Compound & System & Functional & Remark & Result \\
\hline
conversion of surface-bound SiH$_4$ to surface-bound SiH$_3$ and one H adatom on Mo(110) with acac preadsorbed at an areal density of 1.7 nm⁻² & 1.75 nm² cell, acac: acetylacetonate & rev-vdW-DF2 & not checked against measurements; the layer rearranges into a higher form than its reference, and a lower one may exist; an adsorbed state may be short-lived; it may split as it lands; the search may have missed a lower arrangement of the layer & reaction energy (each species adsorbed separately) -0.62 eV \\
glassy HfO$_2$ & reaction Hf-O + H2S → Hf-SH + H-O of one molecule with one Hf-O bond, at one representative 2.28 Å Hf–O bond, attacked Hf coordinated by 8 O, leaving O by 4 Hf at 90°, 97° and 100° to that bond & rev-vdW-DF2 on r²SCAN+rVV10 geometries & the same calculation in r2SCAN+rVV10 missed its lab check on reaction energies; a learned potential made the glass; other bonds change too; the search is unsure in glasses with a metal; the molecule falls apart with no barrier; includes a lasting rearrangement of the glass & reaction energy (from the free gas and the empty glass, negative if favourable) 4.46 eV \\
Si(100)-(2×1), with one F on each dimer atom & etch step (*Si)2(*SiF)SiF + F(g) → (*Si)(*SiF)SiF2 + *Si• (F• breaking the Si-Si back bond), 1.18 nm² cell & HSE06-D3(BJ)//r²SCAN+rVV10 with a CCSD(T) cluster correction & not checked against measurements; the path was followed in a higher electronic state & reaction energy (from the separated reactants to the product) -3.53 eV \\
CCHCHCHCCHCHC* → CHCHCHC* + CCHCHC* on Rh(111) precovered with 6.0 O atoms/nm² & slab area 1.01 × 10⁻¹⁴ cm² per cell & r²SCAN+rVV10//rev-vdW-DF2 & not checked against measurements; the layer rearranges into a higher form than its reference, and a lower one may exist; the slab's lower magnetic state isn't used & reaction energy (each species adsorbed separately) 0.36 eV \\
non-crystalline Si$_3$N$_4$ with surface concentrations [NH$_2$] = 4.3 nm⁻² and [NH] = 4.3 nm⁻² & etch step (*N)2Si(OH)2 + H2O(g) + H2O(g) → (*N)Si(OH)3 + *NH + H2O(g) (H2O breaking the Si-N back bond, with a second H2O as the proton's relay; once the site has reacted with 1 H2O), Si site, starting coordination 2 O (1.63, 1.66 Å) + 2 N (1.75, 1.79 Å), rupture of the 1.75 Å bond, lateral cell area 1.16 nm² & RPBE//r²SCAN+rVV10 & not checked against measurements; its edge-sharing tetrahedra may be unusually reactive; one patch of a glass that a learned potential made; one site of one small amorphous model; the surface is metastable, as it has a lower form & reaction energy (from the separated reactants to the separated products) 1.11 eV; reaction energy (from the separated reactants to the adsorbed products, before desorption) 1.07 eV \\
amorphous Si$_2$N$_2$O surface bearing 1.7 NH$_2$ groups, 3.4 OH groups and 3.4 NH groups per square nanometer & etch step (*N)(*O)2Si(NH2) + HF(g) → (*N)(*O)2SiF + NH3(g) (HF replacing NH2, with a neighbouring group of the surface as the proton's relay), Si site, starting coordination 2 O (1.63, 1.64 Å) + 2 N (1.71, 1.72 Å), rupture of the 1.71 Å bond, lateral cell area 1.18 nm² & HSE06-D3(BJ)//r²SCAN+rVV10 & not checked against measurements; its edge-sharing tetrahedra may be unusually reactive; one patch of a glass that a learned potential made; one site of one small amorphous model; the surface is metastable, as it has a lower form & reaction energy (from the separated reactants to the separated products) -0.82 eV; reaction energy (from the separated reactants to the adsorbed products, before desorption) -1.19 eV; desorption energy of the gaseous product 0.38 eV \\
diamond(100)-(2×1), with one H on each dimer atom & etch step (*C)2(*CH)CH + F2(g) → (*C)(*CH)CHF + *CF (F2 breaking the C-C back bond), 1.01 nm² cell & HSE06-D3(BJ)//r²SCAN+rVV10 & not checked against measurements; other bonds change too & reaction energy (from the separated reactants to the product) 0.86 eV \\
elementary step CCHCHCC* + * → CCHCHC* + C* on Ir(100) & - & RPBE//rev-vdW-DF2 & not checked against measurements & reaction energy (each species adsorbed separately) -0.45 eV \\
Ge(111), with one H on each top Ge atom & etch step (*Ge)GeF3 + HF(g) + HF(g) → *GeH + GeF4(g) + HF(g) (HF breaking the last Ge-Ge back bond, with a second HF as the proton's relay; once the site has reacted with 2 HF), 1.25 nm² cell & r²SCAN+rVV10 & not checked against measurements; may include the relief of strain in an etched pit; other bonds change too; the product probably lies well above its usual form & reaction energy (from the separated reactants to the separated products) 1.37 eV \\
splitting of chemisorbed Ni(CH$_2$CHCH$_2$) into adsorbed Ni(CH$_2$CHCH) and a hydrogen adatom on Al-terminated Ni$_2$Al$_3$(10$\bar{1}$1) & - & rev-vdW-DF2 & this method puts whole depositions too far uphill & reaction energy (each species adsorbed separately) 0.05 eV \\
reaction Cu(Me-amd)* → Cu(CH3NC(CH3)NCH2)* + H* on Al/Cu-terminated η2-CuAl(001) (axes b < c < a) & Me-amd: N,N'-dimethylacetamidinate & optB88-vdW//rev-vdW-DF2 & this method puts whole depositions too far uphill & reaction energy (each species adsorbed separately) -0.08 eV \\
CH$_3$CC* → CH$_2$CC* + H* on Si/Ti-terminated Ti$_5$Si$_3$(0001) & - & rev-vdW-DF2 & not checked against measurements; the program warned about an electronic state & reaction energy (each species adsorbed separately) -0.21 eV \\